Computed values

When a free-standing wire, 1.71 nm across and running along [110], of TiAl (P4/mmm) (4-atom-cell indexing, 40-atom axial period of stoichiometry Al20Ti20) is calculated with r2SCAN (remark: magnetic here, unlike the bulk, perhaps spuriously), the Fermi-level DOS per atom is 0.598 states/(eV atom). When randomly placed Zr atoms on Sc sites in Al3Sc (Pm-3m) (12.0 per 100 lattice sites, or 48% of the Sc sites) is calculated with PBEsol, the Fermi-level DOS per atom is 0.31 states/(eV atom). When a free-standing wire, 0.57 nm across and running along [010], of PdSi (Pnma) (Pd3Si3 per period, 6 atoms in total) is calculated with PBEsol on rescaled r2SCAN geometries, the N(EF) (with broadening, EF within the gap) is 0.506 states/(eV atom). When Pd randomly substituted for Ni in NiAl (Pm-3m) (defect-to-lattice-site ratio 6.1:100, corresponding to 12% of the nickel positions) is calculated with r2SCAN on PBEsol geometries, the Fermi-level DOS per atom is 0.37 states/(eV atom).